formula & symmetry & system & method & calculated band gap [eV] & experiment \\
\hline
BaCoF4 & Cmc21 & - & DFT-PBEsol & 0.42 & - \\
monoclinic CASN & Cc & using the r²SCAN-relaxed structure & evGW0 & 5.90 & CaAlSiN3 (orthorhombic, Cmc21): band gap = 4.91 eV \\